* NaOH·3H2O (P2_1, no. 4): r2SCAN+rVV10 density 1.56 g/cc, energy relative to competing phases 9 meV per atom, cohesive energy of the solid 3.59 eV per atom
* Sr2CuO2F2 (I4/mmm): r²SCAN density 5.11 g/cc, energy relative to competing phases 22 meV per atom, cohesive energy of the solid 5.04 eV per atom